Computed values

Zn(C2H5) on Ru(0001) with 11.8 preadsorbed O atoms per nm², 1.02 nm² surface supercell
functional: r2SCAN+rVV10//rev-vdW-DF2
remark: the same calculation in rev-vdW-DF2 missed its lab check on clean surfaces
formation energy relative to Zn(s), CH4(g) and H2(g): 0.97 eV
adsorption energy difference from the bare surface (positive if weaker): 0.19 eV